Simulation summary

r2SCAN predicts that the (112̄2) surface of DyZn₅ (P6/mmm, #191) has a γ_surf of 1.4 J/m2.